First-principles data

Q: What does r2SCAN+U+rVV10 give for CsI3Ni (space group P63/mmc, hexagonal)?
A: The band gap pressure coefficient is -71.8 meV/GPa, the calculated hydrostatic deformation potential of the gap (dE_g/dlnV) is 1.22 eV, the calculated V(∂Eg^dir/∂V) is 1.22 eV, the normalized volume derivative of the magnetic moment, (V/M)(dM/dV) is 0.08 and the bulk modulus is 16.9 GPa.

Task: estimate the DFT-r2SCAN result for Al2O7Sb2Sr (space group R32, rhombohedral).
Answer: band gap pressure coefficient -45.0 meV/GPa, calculated hydrostatic deformation potential of the gap (dE_g/dlnV) 2.84 eV, calculated V(∂Eg^dir/∂V) 1.34 eV and bulk modulus 63.2 GPa

Task: estimate the DFT-r2SCAN result for AgF6RhZn (space group P-31c, trigonal).
Answer: band gap pressure coefficient -64.4 meV/GPa, calculated hydrostatic deformation potential of the gap (dE_g/dlnV) 3.26 eV, calculated V(∂Eg^dir/∂V) 3.15 eV and bulk modulus 50.6 GPa

Task: estimate the DFT-r2SCAN result for MgZrRuSn (space group F-43m).
Answer: band gap pressure coefficient 18.1 meV/GPa, calculated hydrostatic deformation potential of the gap (dE_g/dlnV) -2.49 eV, calculated V(∂Eg^dir/∂V) -2.49 eV and bulk modulus 137 GPa

Q: What does r2SCAN+rVV10 give for Cu6NbTaTe8 (space group P-4m2, tetragonal)?
A: The band gap pressure coefficient is -32.8 meV/GPa, the calculated hydrostatic deformation potential of the gap (dE_g/dlnV) is 1.25 eV and the bulk modulus is 38.3 GPa.

Q: What does DFT-r2SCAN give for CaMg6O8Zn (space group P4/mmm, tetragonal)?
A: The band gap pressure coefficient is 38.1 meV/GPa, the calculated hydrostatic deformation potential of the gap (dE_g/dlnV) is -6.05 eV and the bulk modulus is 159 GPa.

Task: estimate the DFT-r2SCAN result for NaLi3Si6 (space group Pnma).
Answer: band gap pressure coefficient -19.6 meV/GPa, calculated hydrostatic deformation potential of the gap (dE_g/dlnV) 1.03 eV, calculated V(∂Eg^dir/∂V) 0.81 eV and bulk modulus 52.8 GPa

Q: What does r2SCAN+U give for MgO10V4Zn (space group Amm2, orthorhombic)?
A: The band gap pressure coefficient is -5.4 meV/GPa, the calculated hydrostatic deformation potential of the gap (dE_g/dlnV) is 0.60 eV, the calculated V(∂Eg^dir/∂V) is 0.56 eV, the normalized volume derivative of the magnetic moment, (V/M)(dM/dV) is 0.24 and the bulk modulus is 111 GPa.

Q: What does DFT-r2SCAN give for Sr(BF4)(PF6) (space group P-62m)?
A: The band gap pressure coefficient is 85.5 meV/GPa, the calculated hydrostatic deformation potential of the gap (dE_g/dlnV) is -4.02 eV, the calculated V(∂Eg^dir/∂V) is -4.02 eV and the bulk modulus is 47.0 GPa.

Task: estimate the r2SCAN+rVV10 result for C5H13ClN2O2 (space group P21, monoclinic).
Answer: band gap pressure coefficient -23.8 meV/GPa, calculated hydrostatic deformation potential of the gap (dE_g/dlnV) 0.56 eV, calculated V(∂Eg^dir/∂V) 0.54 eV and bulk modulus 23.4 GPa

Q: What does r2SCAN+rVV10 give for hexagonal lithium aluminum hydroxide chloride?
A: The band gap pressure coefficient is 69.4 meV/GPa, the calculated hydrostatic deformation potential of the gap (dE_g/dlnV) is -3.34 eV and the bulk modulus is 48.2 GPa.

Task: estimate the DFT-r2SCAN result for NbPt2ScSn2 (space group Pmn21, orthorhombic).
Answer: band gap pressure coefficient 0.8 meV/GPa, calculated hydrostatic deformation potential of the gap (dE_g/dlnV) -0.11 eV, calculated V(∂Eg^dir/∂V) -0.72 eV and bulk modulus 144 GPa

Task: estimate the DFT-r2SCAN result for AlCaOP (space group Pmc21, orthorhombic).
Answer: band gap pressure coefficient 28.7 meV/GPa, calculated hydrostatic deformation potential of the gap (dE_g/dlnV) -2.17 eV, calculated V(∂Eg^dir/∂V) -0.38 eV and bulk modulus 75.9 GPa

Task: estimate the DFT-r2SCAN result for germanium(IV) oxide (space group I-42d, tetragonal).
Answer: band gap pressure coefficient 31.8 meV/GPa, calculated hydrostatic deformation potential of the gap (dE_g/dlnV) -0.87 eV, calculated V(∂Eg^dir/∂V) -2.90 eV and bulk modulus 27.5 GPa
Experimentally, GeO2 (amorphous) has a bulk modulus of 23.9 GPa.

Q: What does r2SCAN+rVV10 give for C13H17NO3 (space group P-1)?
A: The band gap pressure coefficient is -102 meV/GPa, the calculated hydrostatic deformation potential of the gap (dE_g/dlnV) is 1.22 eV, the calculated V(∂Eg^dir/∂V) is 0.94 eV and the bulk modulus is 12.0 GPa.

Task: estimate the DFT-r2SCAN result for As2CaO6 (space group P63/mcm, hexagonal).
Answer: band gap pressure coefficient 54.8 meV/GPa, calculated hydrostatic deformation potential of the gap (dE_g/dlnV) -6.81 eV, calculated V(∂Eg^dir/∂V) -7.81 eV and bulk modulus 124 GPa